{"compound": "orthorhombic ZrCoSi", "space_group": "Pnma, No. 62", "method": "LDA", "electronic DOS in a window of about ±0.4 eV centered on the Fermi energy [states/eV per atom]": 0.719}
{"compound": "orthorhombic YSc₃O₆", "space_group": "Pmn2₁, No. 31", "method": "mBEEF", "remark": "doubtful: it includes the strain energy of another functional's geometry", "Sc₂O₃–Y₂O₃ mixing energy (Pnma endmembers as reference) [meV per atom]": 51.45}
{"compound": "In2AlAsSb2", "space_group": "F222", "method": "mBEEF", "electronic DOS in a window of about ±0.4 eV centered on the Fermi energy [states/eV per atom]": 0.393}
{"compound": "triclinic AuSb₂F₁₂", "space_group": "P1̄, No. 2", "method": "HSE06+D3(BJ)", "remark": "doubtful: a missing or small moment may come from starting with too little spin, or none", "electronic DOS in a window of about ±0.4 eV centered on the Fermi energy [states/eV per atom]": 0.168}
{"compound": "tetragonal Zr₂MoSi₂", "space_group": "P4/mbm, No. 127", "system": "substitutional Ga impurity at the Si site, 1-in-12 replacement", "method": "PBEsol", "substitution energy [eV]": 0.83}
{"compound": "Fe4Se3S3", "space_group": "R32", "method": "PBEsol+DMFT", "largest long-lived d-shell local moment in the paramagnetic state [Bohr magnetons]": 0.506, "maximum short-time (τ = 0) d-shell moment [Bohr magnetons]": 1.744, "quasiparticle mass enhancement 1/Z": 1.478}
{"compound": "orthorhombic Rh₃CuAl₄", "space_group": "Pmmm, No. 47", "system": "substitutional Ni impurity at the Cu site, 1-in-4 replacement", "method": "r²SCAN+rVV10", "substitution energy [eV]": -0.70}
{"compound": "trigonal UV₂O₆", "space_group": "P3̄1m, No. 162", "system": "(112̄0) surface, 4.9 Å thick layer", "method": "PBEsol", "remark": "doubtful", "E_vac − E_F [eV]": 4.78}